Computed values

Q: What does HSE06 hybrid DFT give for Al on Hf's site next to interstitial Li in monoclinic HfO2 [P21/c] (charge +1, spin 1/2, about C1 symmetry, nucleus: Hf with 7 O at 2.05 to 2.23 Å, 2.2 Å from the atom with the most spin)?
A: The local spin population from Voronoi analysis is -0.016 electrons, the Ns↑ − Ns↓ in the atom's PAW sphere is -0.001 electrons, the p-orbital spin population in the atom's PAW sphere is -0.001 electrons and the d contribution to the site's PAW-sphere spin magnetisation is -0.016 electrons.

Task: estimate the r2SCAN on HSE06 geometries result for a Si antisite on the C site next to a Si antisite on the C site in 4H-silicon carbide (4H polytype, charge +1, spin 1/2, on the hexagonal site of C and the hexagonal site of C, about Cs symmetry, nucleus: C with 4 Si at 1.81 to 1.92 Å, 3.21 Å from the atom with the most spin).
Answer: local spin population from Voronoi analysis 0.022 electrons

Q: What does r2SCAN on HSE06 geometries give for Si on a lattice site next to S on a lattice site in diamond (carbon) (charge -1, spin 1/2, about Cs symmetry, nucleus: C with 4 C at 1.53 to 1.55 Å, 2.36 Å from the atom with the most spin, mean of 2 alike)?
A: The local spin population from Voronoi analysis is 0.018 electrons.

Task: estimate the PBEsol on HSE06 geometries result for a H interstitial defect in indium phosphide (charge 0, spin 1/2, about C3v symmetry, nucleus: P with 4 In at 2.55 to 2.56 Å, 6.49 Å from the atom with the most spin, mean of 3 alike) (remark: this charge is never the stable one).
Answer: local spin population from Voronoi analysis 0.019 electrons

Task: estimate the PBEsol on HSE06 geometries result for Au on Si's site next to interstitial Mn in diamond cubic Si [Fd-3m] (charge -1, spin 5/2, about C3v symmetry, nucleus: Si with 4 Si at 2.32 to 2.44 Å and 1 Mn at 2.50 Å, 2.5 Å from the atom with the most spin, mean of 3 alike) (remark: not a gapped ground state in this method; sensitive to the k-mesh).
Answer: local spin population from Voronoi analysis 0.112 electrons

Task: estimate the DD-PBE0 on HSE06 geometries result for a F interstitial defect next to B at the Si position in zincblende SiGe [F-43m] (an ordered alloy, charge -1, spin 1/2, about C3v symmetry, nucleus: Si with 4 Ge at 2.39 to 2.40 Å, 5.55 Å from the atom with the most spin, mean of 3 alike) (remark: this charge is never the stable one; probably depends on the cell's size).
Answer: local spin population from Voronoi analysis 0.024 electrons

Task: estimate the r2SCAN on HSE06 geometries result for Sr at the La position next to N at the O position in hexagonal lanthanum oxide (charge +3, spin 1/2, on the O site with 4 La at a mean 2.39 Å, about C1 symmetry, nucleus: La with 6 O at 2.36 to 2.60 Å and 1 N at 2.68 Å, 2.68 Å from the atom with the most spin, mean of 2 alike).
Answer: local spin population from Voronoi analysis 0.002 electrons

Q: What does HSE06 hybrid DFT give for Ge at the Si position next to Ga at the Si position in alpha-quartz silica (charge 0, spin 1/2, about C1 symmetry, nucleus: Si with 4 O at 1.59 to 1.62 Å, 3.52 Å from the atom with the most spin) (remark: HSE06, which gave the structure, may spread the hole too far)?
A: The local spin population from Voronoi analysis is 0.000 electrons.